Simulation summary

r²SCAN predicts that a neutral Y vacancy in YPt2Zn in P4/mmm (32-atom cell, from the pure elements) (remark: doubtful: it includes the strain energy of another functional's geometry) has an E_form of 3.75 eV.